DFT results

amorphous 1:2:1 indium-gallium-zinc oxide, O atom (bonded to 2 Ga and 2 Zn; 3.66 Å from the defect) at interstitial H (charge -1; as a hydroxyl; nearest metals Ga at 2.5 Å, Ga at 2.6 Å, Ga at 2.6 Å, In at 2.7 Å and Ga at 3.4 Å) by HSE06 on r2SCAN geometries (remark: such values missed their lab check; a learned potential made the glass; metals trap two of the electrons, and in HSE06 such forms are almost never as stable as charge +1; includes a lasting rearrangement of the glass) => ¹⁷O C_Q -2.72 MHz
amorphous 2:1:1 indium-gallium-zinc oxide, O atom (bonded to 2 In, 1 Ga and 1 Zn at 1.85 to 2.33 Å), defect-free, melt-quenched sample 2 by HSE06 on r2SCAN geometries (remark: such values missed their lab check; a learned potential made the glass) => ¹⁷O C_Q -2.76 MHz
a-InGaZnO$_4$ obtained at a quenching rate of 270 K ps⁻¹, O atom (bonded to 1 In and 3 Zn at 1.96 to 2.22 Å), defect-free, melt-quenched sample 6 by r2SCAN (remark: such values missed their lab check; a learned potential made the glass; the sign means little, as η is near 1) => ¹⁷O C_Q -3.46 MHz, asymmetry parameter of the nuclear quadrupole interaction 0.93
In-Zn-O in the amorphous phase (In:Zn at. ratio 2:1), O atom (bonded to 4 In at 2.14 to 2.28 Å) (the highest in coupling of 3 such), defect-free, melt-quenched sample 1 by LAK on r2SCAN geometries (remark: such values missed their lab check; a learned potential made the glass) => ¹⁷O C_Q 2.89 MHz
amorphous In-Zn oxide (In:Zn = 1:3), O atom (bonded to 1 In and 3 Zn; 3.50 Å from the defect) at an O vacancy (charge 0; the missing O was bonded to 2 In and 2 Zn; nearest metals Zn at 1.6 Å, In at 2.0 Å, Zn at 2.2 Å, In at 2.6 Å and Zn at 2.7 Å) by r2SCAN (remark: such values missed their lab check; a learned potential made the glass; it may ionize in a larger cell) => ¹⁷O C_Q -2.59 MHz, asymmetry parameter of the nuclear quadrupole interaction 0.78
amorphous 5:1:6 indium-gallium-zinc oxide, O atom (bonded to 1 In and 3 Zn; 3.80 Å from the defect) at an O vacancy (charge 0; the missing O was bonded to 1 In, 1 Ga and 2 Zn; nearest metals Ga at 1.5 Å, In at 2.0 Å, Zn at 2.1 Å, Zn at 2.8 Å and Zn at 2.9 Å) by LAK on r2SCAN geometries (remark: such values missed their lab check; a learned potential made the glass) => ¹⁷O C_Q -4.49 MHz
amorphous 1:1:2 indium-gallium-zinc oxide, O atom (bonded to 2 Ga and 2 Zn; to 2 Ga and 1 Zn without the defect; 2.89 Å from the defect) at an O vacancy (charge +2; the missing O was bonded to 2 In and 2 Zn; nearest metals Zn at 1.7 Å, In at 2.6 Å, Ga at 3.0 Å, Zn at 3.1 Å and Zn at 3.2 Å) by r2SCAN (remark: such values missed their lab check; a learned potential made the glass; includes a lasting rearrangement of the glass) => ¹⁷O C_Q 3.41 MHz, asymmetry parameter of the nuclear quadrupole interaction 0.51
amorphous 2:2:1 indium-gallium-zinc oxide, O atom (bonded to 2 In and 1 Ga; 3.18 Å from the defect) at interstitial H (charge -1; as a hydroxyl; nearest metals Ga at 2.4 Å, Zn at 2.6 Å, Zn at 2.6 Å, In at 2.8 Å and Ga at 2.9 Å) by r2SCAN (remark: such values missed their lab check; a learned potential made the glass; it may ionize in a larger cell; metals trap two of the electrons, and in HSE06 such forms are almost never as stable as charge +1; the sign means little, as η is near 1) => ¹⁷O C_Q 5.48 MHz, asymmetry parameter of the nuclear quadrupole interaction 0.99
amorphous 3:1:1 indium-gallium-zinc oxide, O atom (bonded to 3 In at 2.09 to 2.14 Å), defect-free, melt-quenched sample 4 by r2SCAN (remark: such values missed their lab check; a learned potential made the glass) => ¹⁷O C_Q 5.66 MHz, asymmetry parameter of the nuclear quadrupole interaction 0.49
In-Zn-O in the amorphous phase (In:Zn at. ratio 1:1), O atom (bonded to 2 In and 2 Zn; to 3 In and 1 Zn without the defect; 2.37 Å from the defect) at an O vacancy holding one H (charge +1; as H on metal; the missing O was bonded to 1 In and 3 Zn; nearest metals Zn at 1.9 Å, Zn at 2.0 Å, Zn at 2.1 Å, Zn at 2.7 Å and In at 3.0 Å) by r2SCAN (remark: such values missed their lab check; a learned potential made the glass; includes a lasting rearrangement of the glass) => ¹⁷O C_Q -2.16 MHz, asymmetry parameter of the nuclear quadrupole interaction 0.80
In-Ga-O in the amorphous phase (In:Ga at. ratio 1:5), O atom (bonded to 1 In and 3 Ga; 3.97 Å from the defect) at an O vacancy holding one H (charge -1; as H on metal; the missing O was bonded to 3 Ga; nearest metals Ga at 1.9 Å, Ga at 2.0 Å, Ga at 2.6 Å, Ga at 3.2 Å and Ga at 3.4 Å) by r2SCAN (remark: such values missed their lab check; a learned potential made the glass; metals trap two of the electrons, and in HSE06 such forms are almost never as stable as charge +1) => ¹⁷O C_Q 1.55 MHz, asymmetry parameter of the nuclear quadrupole interaction 0.84
amorphous 1:4:1 indium-gallium-zinc oxide, O atom (bonded to 3 Ga; 3.25 Å from the defect) at an O vacancy (charge +2; the missing O was bonded to 1 In and 2 Ga; nearest metals Ga at 2.4 Å, In at 2.5 Å, Ga at 2.9 Å, Ga at 2.9 Å and Ga at 3.3 Å) by LAK on r2SCAN geometries (remark: such values missed their lab check; a learned potential made the glass) => ¹⁷O C_Q 4.20 MHz
In-Ga-O in the amorphous phase (In:Ga at. ratio 2:1), O atom (bonded to 3 In at 2.06 to 2.17 Å), defect-free, melt-quenched sample 2 by r2SCAN (remark: such values missed their lab check; a learned potential made the glass) => ¹⁷O C_Q 4.31 MHz, asymmetry parameter of the nuclear quadrupole interaction 0.67
amorphous 1:3:2 indium-gallium-zinc oxide, O atom (bonded to 1 In and 2 Ga at 1.83 to 2.10 Å), defect-free, melt-quenched sample 5 by r2SCAN with semicore states (remark: such values missed their lab check; a learned potential made the glass) => ¹⁷O C_Q 4.65 MHz
amorphous 10:1:1 indium-gallium-zinc oxide, O atom (neighbours Zn at 1.96 Å (which has 5 O), In at 2.11 Å (6 O), In at 2.13 Å (3 O); 3.06 Å from the defect) at an O vacancy holding one H (charge -1; as H on metal; the missing O was bonded to 3 In and 1 Zn; nearest metals In at 1.7 Å, In at 2.0 Å, In at 2.3 Å, In at 3.5 Å and In at 3.9 Å) by LAK on r2SCAN geometries (remark: such values missed their lab check; a learned potential made the glass; it may ionize in a larger cell; metals trap two of the electrons, and in HSE06 such forms are almost never as stable as charge +1) => ¹⁷O C_Q 4.25 MHz, asymmetry parameter of the nuclear quadrupole interaction 0.86
amorphous 2:1:2 indium-gallium-zinc oxide, O atom (bonded to 1 In and 2 Zn; 2.55 Å from the defect) at interstitial H (charge +1; as a hydroxyl; nearest metals Zn at 2.4 Å, Zn at 2.5 Å, In at 2.8 Å, Ga at 3.0 Å and In at 3.1 Å) by r2SCAN (remark: such values missed their lab check; a learned potential made the glass; the sign means little, as η is near 1) => ¹⁷O C_Q 3.26 MHz, asymmetry parameter of the nuclear quadrupole interaction 0.98